DFT results

Calculations on YPt₂Al (P6₃/mmc, no. 194) with r2SCAN yield a formation energy per atom of -1.26 eV per atom.
With r2SCAN, we obtain for Na₆Sr₁₈ScRu₅O₃₆ (P3̄, no. 147) a formation energy per atom of -2.48 eV per atom.
With r2SCAN, we obtain for AcMgGa₂ (Pnma, no. 62) a formation energy per atom of -0.57 eV per atom.
Calculations on SbTe₃ (P4/mmm, no. 123) with r2SCAN+rVV10 yield a formation energy per atom of 0.04 eV per atom.
With r2SCAN, we obtain for Li3CoFe2O6 (C2/m) a formation energy per atom of -1.82 eV per atom.
With PBEsol, we obtain for CaNi₅Si₃ (Pnma, no. 62) a formation energy per atom of -0.66 eV per atom.
With r2SCAN+rVV10, we obtain for 2H-NbSe₂ (ISPIN = 1) a formation energy per atom of -0.99 eV per atom.
Calculations on Tc₃Pd (P6₃/mmc, no. 194) with r2SCAN yield a formation energy per atom of -0.09 eV per atom.
Calculations on La₃₁Y (Pm3̄m, no. 221) with r2SCAN yield a formation energy per atom of 0.01 eV per atom.
With r2SCAN, we obtain for TaSi (Cmcm, no. 63) (ISPIN = 1) a formation energy per atom of -0.43 eV per atom.
Calculations on Y36VW5O72 (P-1) with r2SCAN yield a formation energy per atom of -3.60 eV per atom.
Calculations on In₂GeTe (I4̄2d, no. 122) with r2SCAN yield a formation energy per atom of -0.25 eV per atom.
Calculations on Ca₂Al₂Ge₃ (C2/m, no. 12) with r2SCAN yield a formation energy per atom of -0.40 eV per atom.
With r2SCAN+rVV10, we obtain for Y3Te2 (Pnma) a formation energy per atom of -1.28 eV per atom.
Calculations on Sr₄Nb₅O₁₅ (C2/c, no. 15) with r2SCAN yield a formation energy per atom of -3.13 eV per atom.
With r2SCAN, we obtain for La₂(CN₂)₃ (C2/c, no. 15) a formation energy per atom of -0.92 eV per atom. In the lab, La2(CN2)3 (phase not stated) shows a formation enthalpy of -229 kcal/mol, or -0.903 eV/atom (298 K).